transition-state theory on r2SCAN+rVV10 (no better than guessing on published processes) gives the initial uptake of bis(cyclopentadienyl)ruthenium with no inhibitor on bare Mo(110) as against amorphous SiO2 with 4.1 × 10¹⁴ OH/cm² (precursor at 10 Pa) (remark: this method missed its lab check on sticking probabilities; first steps on ideal surfaces, not a film's selectivity; one patch of a glass that a learned potential made; the slab has a lower form; this approach missed its lab check on selectivity; uptake on Mo(110) may be too high) a log10 of the uptake rate on Mo(110) over that on SiO2 (150 °C) of 18.2, a log10 of the uptake rate on Mo(110) over that on SiO2 (250 °C) of 14.6 and a log10 of the uptake rate on Mo(110) over that on SiO2 (350 °C) of 12.2.